{"formula": "Mg4SO3", "sg": "Amm2", "xc": "r2SCAN", "volume [Å³ per atom]": 15}
{"formula": "Mg3Zr2", "sg": "R-3m", "case": "+2% biaxial strain in the (0001) plane", "xc": "r2SCAN", "remark": "without LO-TO splitting", "highest zone-center phonon [cm⁻¹]": 248}